formula; symmetry; case; method; computed energy band gap [eV]
Ir5 Rh4(001) slab; Immm; 5.7 Å thick film; r2SCAN+D3(BJ)-ATM+SOC; 0.0
Mg2HfO4; C2/m; (100) surface, 10.6 Å film; HSE06; 5.6